| Compound | Space group | Case | Theory | Remark | Result |
|---|---|---|---|---|---|
| amorphous SiO2 with 4.1 OH per nm² | - | reaction [C2H3O2]* + HfCl4 → Cl* + [C2H3O2]HfCl3 at a full inhibitor layer of acetic acid (bound by AcOH + OH* → C2H3O2* + H2O; 3.4 per nm²), 1.45 nm² cell, gas at 10 Pa | transition-state theory on rev-vdW-DF2//r²SCAN+rVV10 | not checked against measurements; an unconfirmed saddle; one patch of a glass that a learned potential made; the separated products may be too high; the slab has a lower form; with estimated vibrations | log10(r$_{net}$ / s⁻¹) per site at 150 °C, competing reactions neglected -2.0; log10(r$_{net}$ / s⁻¹) per site at 250 °C, competing reactions neglected -1.7; log10(r$_{net}$ / s⁻¹) per site at 350 °C, competing reactions neglected -1.5 |
| amorphous SiBCN network in which 8% of the atoms are hydrogen (simulation cell Si$_{28}$B$_{24}$N$_{54}$C$_{8}$H$_{10}$) | - | reaction B-C + HF → B-F + H-C of one molecule with one B-C bond, at one 1.61 Å bond taken as typical, where the attacked boron bonds to 2 N and 1 C and the departing carbon to 1 B and 3 Si, making angles of 102°, 110° and 132° with the bond | rev-vdW-DF2 on r²SCAN+rVV10 geometries | barely checked against measurements; the glass is a bond-switching model; this glass's gap and easiest reactions may be those of defects; probably about 0.2 eV too low, to judge by coupled cluster on molecules | transition-state energy relative to the gas-phase molecule and pristine glass 1.28 eV; barrier to reaction from the molecule's energetically most favourable state beside the bond 1.95 eV |
| gas-phase reaction Ti(NMe2)4 + NH3 → Ti(NH2)(NMe2)3 + HNMe2 | - | - | PBE0-D3(BJ) | - | absolute wavenumber of the transition state's imaginary normal mode 1207 cm⁻¹; R$_{TS}$(N-H) for bond breaking 1.289 Å; R$_{TS}$(Ti-N) for bond breaking 2.179 Å; forming N-H bond length in the transition state 1.279 Å; forming Ti-N bond length in the transition state 2.231 Å |
| zinc-blende GeSi | F-43m | Ga on Si's site, ordered model, charge -1, no free-carrier scattering, 1e20 defects/cm³ | PBEsol (partly with r²SCAN force constants) + T-matrix and Boltzmann transport | the same calculation in r2SCAN missed its lab check on dopants that give free carriers; the real, disordered material conducts heat much less well | mode-averaged phonon scattering rate at 0.5 THz due solely to defect-induced mass disorder 0.0040 ns⁻¹; mode-averaged phonon scattering rate at 1 THz due solely to defect-induced mass disorder 0.075 ns⁻¹; mode-averaged phonon scattering rate at 1.5 THz due solely to defect-induced mass disorder 0.54 ns⁻¹; mode-averaged phonon scattering rate at 2 THz due solely to defect-induced mass disorder 4.2 ns⁻¹; mode-averaged phonon scattering rate at 3 THz due solely to defect-induced mass disorder 15 ns⁻¹; mode-averaged phonon scattering rate at 4 THz due solely to defect-induced mass disorder 9.5 ns⁻¹ |
| cubic copper (Cu) | Fm$\bar{3}$m | cleavage along a (111) plane doped with Li at Cu sites, Li coverage 4.52 atoms nm⁻² or 1 per 4 primitive 1×1 cells, no net cell charge, cleavage through a 2.06 Å interlayer gap | PBEsol on rescaled r²SCAN geometries | not checked against measurements | change in the work of rigid separation from the pure host value, per lithium atom -0.21 eV; critical stress σ$_{c}$ for rigid cleavage, estimated at the r²SCAN peak-stress opening 22.0 GPa; relative change in cohesive strength vs. the pure crystal (estimated at the r2SCAN peak-stress separation) -7.4 % |
| hexagonal Ti$_{2}$AlC | P6$_{3}$/mmc | oxygen at an interstitial site (O$_\text{i}$), most favorable position, O surrounded by 3 Al and 2 Ti atoms, supplied by H$_{2}$O decomposition with H$_{2}$ evolution | PBEsol on rescaled r²SCAN geometries | not checked against measurements | solution energy E$_{sol}$ excluding zero-point energy -1.26 eV; ΔE$_{sol}$ (with r2SCAN ZPE correction) -1.48 eV |
| reaction CH$_{3}$CH* + O* → CH$_{3}$C* + OH* on the W(110) surface | - | - | harmonic transition-state theory on rev-vdW-DF2 | this method missed its lab check on barriers | log10 of the site-normalized forward rate constant in s⁻¹ at unit coverages, 200 °C 1.6; log10 of the site-normalized forward rate constant in s⁻¹ at unit coverages, 300 °C 3.6; log10 of the site-normalized forward rate constant in s⁻¹ at unit coverages, 400 °C 5.1; log10 of the site-normalized backward rate constant in s⁻¹ at unit coverages, 300 °C 5.8 |
| otherwise hydrogen-terminated Si(110) surface | - | reaction AsH3(g) → AsH2* + H* (dissociative adsorption) at two bonded surface atoms (bare Si and bare Si), surface supercell of 1.25 nm² | HSE06-D3(BJ)//r²SCAN+rVV10 with a CCSD(T) cluster correction | not checked against measurements | adsorption energy of the reactant before it reacts (negative values mean binding) -0.83 eV; product energy referenced to the separated reactants -2.62 eV |
| amorphous multicomponent oxide with In, Ga and Zn cations in a mole ratio of 1:3:2 | - | Zn atom (bonded to 4 O; 3.07 Å from the defect) at an O vacancy holding two H (charge +2; as one H on metal and a hydroxyl; the missing O was bonded to 1 In, 1 Ga and 2 Zn; nearest metals Ga at 1.7 Å, Zn at 2.1 Å, Zn at 2.3 Å, In at 2.8 Å and Ga at 3.5 Å) | LAK on r²SCAN geometries | such values missed their lab check; a learned potential made the glass | C_Q(⁶⁷Zn) 33.4 MHz |
| bare MgO(100) | - | F atom (bonded to W, and to Mg of the surface; one of 4 alike) of intact adsorbed WF6, coverage 0.71 per nm² | r²SCAN on r²SCAN+rVV10 geometries | a bond of the surface opens; less sure, as electrons probably drifted into a level that the hole pulls down | net Bader charge of the core-ionized fluorine atom, core-hole charge included 0.00 e; increase in the adsorbate's Bader electron population with the core hole (an overestimate of the charge transfer) 0.23 |
| dissociation of adsorbed NH into adsorbed H and N on Si-terminated Mo$_{3}$Si(110) | - | - | optB88-vdW//rev-vdW-DF2 | the same calculation in rev-vdW-DF2 missed its lab check | activation energy (E$_{a}$) relative to the adsorbed reactant state 1.47 eV |
| Ni(111) with adsorbed SiCl$_{3}$ | - | - | rev-vdW-DF2 | this method missed its lab check | ΔE$_{f}$ (vs. HCl(g), SiH$_{4}$(g), H$_{2}$(g)) -3.80 eV |